Calculated properties

Calculations on a scandium nitride (100)/indium arsenide (100) junction with r2SCAN+rVV10 yield a work of interfacial separation of 0.886 J m-2, a minimum interfacial distance of 2.26 Å and an interface dipole of -1.05 eV.
Calculations on a platinum disulfide (0001)/vanadium pentoxide (001) junction with r2SCAN+rVV10 yield a work of interfacial separation of 0.274 J m-2, a minimum interfacial distance of 3.00 Å and an interface dipole of -1.54 eV.
With r2SCAN+rVV10, we obtain for a zinc fluoride (100)/niobium pentoxide (001) junction, fit 2 a work of interfacial separation of 0.872 J m-2, a minimum interfacial distance of 1.88 Å and an interface dipole of 0.212 eV.
With DFT (r2SCAN), we obtain for MnFeCoRh (F-43m, cubic) an in-plane strain for the best match to the InP(001) substrate without symmetry breaking of 0.3 %, a minimum coincidence cell area A_min on InP(001) for misfit up to 2% of 17 Å², an epitaxial strain on InP(001) (best simple symmetry-preserving lattice match) of 0.3 % and a misfit strain for the best simple lattice match to InP(001) of 0.3 %.